Crystal & Symmetry & Case & Theory & Remark & Result \\
\hline
NaAlP2S6 & C2 & - & LDA & doubtful & harmonic mean of the directional hole effective masses 1.268 m_0 \\
triclinic OsSi4P4 & P1, No. 1 & +3% uniaxial strain along [010], other dimensions held & PBEsol & - & static relative permittivity 18.8 \\
tetragonal WCu5Al4 & P4/mmm, No. 123 & - & SevenNet-l3i5 (machine-learned potential) & doubtful: it relaxed to a cell whose proportions differ from the given one's by over 8%; without LO-TO splitting & highest Γ-point phonon frequency 242 cm-1 \\
tetragonal YZr2N3 & I4/mmm, No. 139 & +0.5% biaxial strain in the (001) plane & r²SCAN+SOC & - & D(E) averaged from about 0.2 eV below to about 0.2 eV above EF 0.265 states/eV per atom; E(ε) − E(0) 1.039 meV atom⁻¹; average in-plane stress (tensile positive) 2.553 GPa \\
tetragonal ScZrO & P4/nmm, No. 129 & - & r2SCAN & - & e-ph resistivity at 300 K (I ∥ ab) 83.06 uOhm cm; phonon resistivity ρph parallel to c at T = 300 K 65.86 uOhm cm; total EPC strength λ 0.974; electronic mean free path ℓ at 300 K 1.934 nm \\
rhombohedral Pb3Zn2Se5 & R3m, No. 160 & +2% biaxial strain in the (0001) plane, other dimensions held & rVV10 & without LO-TO splitting & highest Γ-point phonon frequency 216 cm-1 \\
orthorhombic VWIr2 & Cmmm, No. 65 & - & SevenNet-0 (machine-learned potential) & - & lowest ω_opt(Γ) (< 0 if imaginary) -53.71 cm-1 \\
tetragonal In2CS & I-42d, No. 122 & - & PBEsol & - & C13 70.28 GPa; C33 114.5 GPa; C44 53.39 GPa; νH 0.308; aggregate compressional wave velocity VP 4.947 km/s; transverse wave speed cT in a polycrystalline solid 2.605 km/s \\
trigonal Y6O & P-31m, No. 162 & - & PBEsol & - & ΔEf -0.83 eV atom⁻¹ \\
Cs2PbCl2At2 & I4/mmm & at 1.5 GPa & PBEsol & - & static relative permittivity 9.6 \\
monoclinic Rb4Pt2S2TeSe & Cm, No. 8 & - & PET-OMAD-S (machine-learned potential) & - & G_VRH 13.95 GPa; modulus of elasticity (Hill average) 36.19 GPa; νH 0.297; aggregate compressional wave velocity VP 2.882 km/s; transverse wave speed cT in a polycrystalline solid 1.548 km/s; θD from elastic constants 168.3 K \\
rhombohedral SrTiCl6 & R-3m, No. 166 & - & r2SCAN & - & ρ_calc 2.208 g/cc; average distance from each atom to its closest neighbor 2.425 Å; unit cell dimension a 11.18 Å; unit-cell parameter c 7.263 Å; average distance from the Cl site to its first coordination shell 2.351 Å \\